Calculated properties

hydrogenated amorphous silicon carbonitride (SiCN:H) with 21% H (modelled as Si46N32C26H28), one N2 molecule, at one cell's lowest site, centred 2.18 Å from the nearest atom of the undisturbed glass, closest contact N to H 2.21 Å
functional: PBE0-D3(BJ) on r²SCAN+rVV10 geometries
remark: not checked against measurements; the glass is a bond-switching model; for the intact gas, which may also react with the glass
binding energy of the dissolved species in the host (free gas as zero, negative if bound): 0.16 eV